Simulation summary

| Compound | System | Theory | Remark | Defect level above the GaN VBM for a change of charge from -2 to -1 with atoms frozen in the initial-state geometry [eV] | Relaxation energy after the vertical transition from charge -2 to -1 [eV] | Mass-weighted displacement ΔQ between charge states -1 and -2 [amu^½ Å] |
|---|---|---|---|---|---|---|
| N-vacancy defect near the interface between HfO2 and GaN(0001) | depth 1.5 Å in GaN, interface 1 = Ga-polar (0001) GaN meeting HfO2, 4 Ga nearest neighbours | HSE06 | one site in one model; one charge is only metastable; not converged with the cell's size; this method missed its lab check; includes rebonding | 2.86 | 0.96 | 19.0 |